First-principles data

| Formula | Symmetry | System | Method | Net spin moment of the cell [μB] | Largest spin moment on one atom [μB] |
|---|---|---|---|---|---|
| calcium manganese tin oxide CaMn$_{2}$SnO$_{6}$ | R3, No. 146 | Mg at the Mn position (Mg$_{\mathrm{Mn}}$) (site 2 of 2), 1 out of 8 | LDA | 27 | 4.588 |